DFT results

At the HISS level, a Cs₃ClBr₂(101̄0) slab [P3̄m1] (d_slab = 17.4 Å) shows an electron affinity of 0.83 eV.

According to LDA, a BaSn₂Te₃(001) slab [C2/c] (d_slab = 8.7 Å) has an electron affinity of 3.36 eV.

According to HSE06, a Cd₄ZnS₄Te(112̄0) slab [R3m] (d_slab = 4.1 Å) has an electron affinity of 3.34 eV.

According to r2SCAN+D3(BJ), an Y₂V₂O₇(110) slab [C2/m] (d_slab = 10.7 Å) has an electron affinity of 2.75 eV.